DFT-PBE predicts that sodium selenide (Na<sub>2</sub>Se) [Fm-3m, No. 225] (on the lattice of Na2S) has a calculated band gap of 2.23 eV.
DFT-PBE predicts that rock-salt barium telluride [Fm-3m, No. 225] has a calculated band gap of 1.65 eV.
SCAN predicts that layered LiCoO2 [R-3m] has a calculated band gap of 2.41 eV.
GW (G0W0 from LDA) gives antifluorite sodium telluride a calculated band gap of 3.37 eV.